Simulation summary

## hexagonal LaNi5 (lanthanum pentanickel) (space group #191)
DFT-LDA results
computed band gap: 0.0 eV
measured: band gap = 0 eV (Haucke compound, a metal, no gap)